{"compound": "substitutional S on the Ir site at the Σ3 (112)[1-10] symmetric tilt grain boundary of CsCl-type IrAl", "system": "solute coverage of one atom per 0.88 nm²", "method": "DFT (PBEsol)", "remark": "not checked against measurements", "Rice-Wang change in work of separation per solute atom, solute at its most stable site on either fracture surface (negative if embrittling) [eV]": -3.42}
{"compound": "Mg at the Cu(111)/β-Si₃N₄(0001) coincidence interface", "system": "1 solute per 0.50 nm², 9:1 surface unit cell match, twist angle 0°, Si₃N₄ strain -0.3% and -0.3%", "method": "RPBE", "remark": "the same calculation in r2SCAN missed its lab check; an idealized interface, with no sites tried inside the Si3N4; the conductor would break within itself first; the fracture surfaces are metastable", "solute-induced change in the work of separation per solute atom in the Rice-Wang model, solute on the Cu side after fracture (negative = embrittling) [eV]": 0.28}
{"compound": "Co-segregated Mo(001)/TiN(001) coincidence interface", "system": "1 solute per 0.79 nm², 8:9 surface unit cell match, twist angle 45°, TiN strain -0.7% and -0.7%", "method": "RPBE", "remark": "the same calculation in r2SCAN missed its lab check; an idealized interface, with no sites tried inside the TiN", "solute-induced change in the work of separation per solute atom in the Rice-Wang model, solute on the Mo side after fracture (negative = embrittling) [eV]": 1.19}
{"compound": "F_i at the Σ3 (111)[1-10] STGB in CsCl-type RhAl", "system": "solute coverage of one atom per 0.61 nm²", "method": "RPBE", "remark": "not checked against measurements; the fracture surfaces are metastable", "Rice-Wang change in work of separation per solute atom, solute at its most stable site on either fracture surface (negative if embrittling) [eV]": -3.19}
{"compound": "C at the coincidence boundary between Mo (110) and hexagonal wurtzite AlN (000-1) terminated by N", "system": "1 solute per 0.84 nm², 6:5 surface unit cell match, twist angle 19.5°, AlN strain 1.4% and -0.6%", "method": "r2SCAN meta-GGA", "remark": "this method missed its lab check; an idealized interface, with no sites tried inside the AlN", "solute-induced change in the work of separation per solute atom in the Rice-Wang model, solute on the Mo side after fracture (negative = embrittling) [eV]": -0.35, "change in the Griffith work of interfacial separation due to the solute (solute on the Mo fracture surface) [J m⁻²]": -0.07}
{"compound": "N segregated to the coincidence interface between Ir(111) and TiN(001)", "system": "1 solute per 1.02 nm², 16:11 surface unit cell match, twist angle 4.3°, TiN strain 3.6% and 0.3%", "method": "RPBE", "remark": "the same calculation in r2SCAN missed its lab check; an idealized interface, with no sites tried inside the TiN", "ΔW_sep per solute atom (Rice-Wang), solute on the TiN fracture surface, negative for embrittlement [eV]": -0.04}
{"compound": "H impurity at the fcc-Cu Σ13(320)[001] STGB", "system": "solute coverage of one atom per 0.69 nm²", "method": "RPBE", "remark": "only its sign in r2SCAN was checked against measurements", "Rice-Wang change in work of separation per solute atom, solute at its most stable site on either fracture surface (negative if embrittling) [eV]": -0.40}
{"compound": "interstitial O at the coincidence interface of tetragonal MoSi2(110) with N-terminated TiN(111)", "system": "one solute atom per 0.71 nm², matched at 4:9 surface cells, rotated by 0.1°, TiN strained by 0.9% and 0.6%", "method": "RPBE", "remark": "the same calculation in r2SCAN missed its lab check; an idealized interface, with no sites tried inside the TiN; the fracture surfaces are metastable", "ΔW_sep per solute atom (Rice-Wang), solute on the TiN fracture surface, negative for embrittlement [eV]": 1.03}
{"compound": "Te at the fcc Ag Σ5 (310)[001] symmetric tilt GB", "system": "solute coverage of one atom per 1.07 nm²", "method": "RPBE", "remark": "only its sign in r2SCAN was checked against measurements", "Rice-Wang change in work of separation per solute atom, solute at its most stable site on either fracture surface (negative if embrittling) [eV]": -0.88}
{"compound": "S substituting for Si at the metastable form of the coincidence interface of Si-terminated NiSi2(111) with N-terminated TiN(111)", "system": "1 solute per 0.88 nm², 7:12 surface unit cell match, twist angle 10.9°, TiN strain -2.8% and -2.8%", "method": "DFT (PBEsol)", "remark": "the same calculation in r2SCAN missed its lab check; an idealized interface, with no sites tried inside the TiN; the clean interface may be only metastable; the conductor would break within itself first; the fracture surfaces are metastable", "ΔW_sep per solute atom (Rice-Wang), solute on the NiSi₂ fracture surface, negative for embrittlement [eV]": -1.53}
{"compound": "Zn at the coincidence interface of Cu(111) with two sheets of graphene", "system": "0.66 nm² per solute atom, 12:13 coincidence of surface unit cells, 16.1° in-plane rotation, strain in graphene of -1.5% and -1.5%", "method": "rev-vdW-DF2", "remark": "the same calculation in r2SCAN missed its lab check; an idealized interface, with no sites tried inside the graphene", "W_sep(with solute) − W_sep(clean) per solute atom (Rice-Wang, solute on the graphene fracture surface) [eV]": 1.42}
{"compound": "B at the fcc Rh Σ5 (310)[001] symmetric tilt GB", "system": "solute coverage of one atom per 0.91 nm²", "method": "DFT (PBEsol)", "remark": "only its sign in r2SCAN was checked against measurements", "Rice-Wang change in work of separation per solute atom, solute at its most stable site on either fracture surface (negative if embrittling) [eV]": 0.14}
{"compound": "P at the Ru/TiN coincidence phase boundary, (0001) plane of Ru against the Ti-terminated (111) plane of TiN", "system": "1 solute per 1.01 nm², 16:13 surface unit cell match, twist angle 13.9°, TiN strain 0.3% and 0.3%", "method": "DFT (PBEsol)", "remark": "the same calculation in r2SCAN missed its lab check; an idealized interface, with no sites tried inside the TiN; the conductor would break within itself first", "solute-induced change in the work of separation per solute atom in the Rice-Wang model, solute on the Ru side after fracture (negative = embrittling) [eV]": -1.04}
{"compound": "S substituting for Co at the coincidence interface of Si-terminated CoSi2(111) with Ti(0001)", "system": "one solute atom per 0.86 nm², matched at 7:12 surface cells, rotated by 10.9°, Ti strained by -2.2% and -2.2%", "method": "RPBE", "remark": "the same calculation in r2SCAN missed its lab check; an idealized interface, with no sites tried inside the Ti; the partner has distorted; the fracture surfaces are metastable; a lower, rearranged form isn't counted; the interface was relaxed in a higher electronic state; the conductor would break within itself first", "ΔW_sep per solute atom (Rice-Wang), solute on the CoSi₂ fracture surface, negative for embrittlement [eV]": -1.95}
{"compound": "B in an interstitial site at the Si-terminated CoSi₂(111)–Ru(0001) coincidence boundary", "system": "areal solute density 1/0.86 nm⁻², commensurate 7:13 surface cells, θ = 5.2°, ε(Ru) = 2%, 2%", "method": "r2SCAN meta-GGA", "remark": "this method missed its lab check; an idealized interface, with no sites tried inside the Ru; the conductor would break within itself first", "solute-induced change in the work of separation per solute atom in the Rice-Wang model, solute on the Ru side after fracture (negative = embrittling) [eV]": -0.11, "change in the Griffith work of interfacial separation due to the solute (solute on the Ru fracture surface) [J m⁻²]": -0.02}
{"compound": "interfacial Si in the Cu(111)/N-TaN(0001) coincidence interface (N-terminated TaN, WC structure type)", "system": "1 solute per 0.66 nm², 4:3 surface unit cell match, twist angle 30°, TaN strain -0.6% and -0.6%", "method": "r2SCAN meta-GGA", "remark": "this method missed its lab check; an idealized interface, with no sites tried inside the TaN; the fracture surfaces are metastable", "ΔW_sep per solute atom (Rice-Wang), solute on the TaN fracture surface, negative for embrittlement [eV]": -0.83, "change in ideal work of separation per unit area on solute segregation, solute remaining on the TaN surface [J m⁻²]": -0.20}